First-principles data

Formula & Case & Theory & Remark & Initial-state contribution to the Ga 1s binding energy shift from the average over Ga atoms in the defect-free film [eV] & Initial-state Ga 1s core-level shift (CLS) from the same atom's binding energy in the pristine structure [eV] \\
\hline
amorphous InGaZnO4 of low density (5.53 g/cm³) & Ga atom (bonded to 5 O; 3.85 Å from the defect) at an O vacancy holding one H (charge -1; as H on metal; the missing O was bonded to 1 In, 1 Ga and 2 Zn; nearest metals Zn at 1.9 Å, Ga at 1.9 Å, In at 2.3 Å, Zn at 2.4 Å and Ga at 3.5 Å) & r2SCAN meta-GGA & not checked against measurements; a learned potential made the glass; it may ionize in a larger cell; metals trap two of the electrons, and in HSE06 such forms are almost never as stable as charge +1; without the cell's charged background, about 0.2 eV higher per unit of positive charge; with the core hole its sign may differ & -0.19 & -0.09 \\